- TmB18C3 in Imma, No. 74: r²SCAN (remark: 4f levels left out) computed E_g 1.32 eV